We ran PBEsol+DMFT on Ti2VC3 (space group I4/mmm) and found that its highest long-lived on-site d-electron moment in the paramagnetic (PM) phase is 0.158 Bohr magnetons and its max. instantaneous d moment is 1.721 Bohr magnetons. We ran PBEsol+DMFT on CuNi4Se8 (space group No. 216) and found that its highest long-lived on-site d-electron moment in the paramagnetic (PM) phase is 0.114 Bohr magnetons, its max. instantaneous d moment is 1.101 Bohr magnetons and its QP mass enhancement is 1.152. When Al3HfMn8 (space group No. 156) is calculated with PBEsol+DMFT, the highest long-lived on-site d-electron moment in the paramagnetic (PM) phase is 1.506 Bohr magnetons and the max. instantaneous d moment is 2.494 Bohr magnetons. We ran PBEsol+DMFT on Fe2Pd (space group No. 227) and found that its highest long-lived on-site d-electron moment in the paramagnetic (PM) phase is 2.221 Bohr magnetons and its max. instantaneous d moment is 2.582 Bohr magnetons.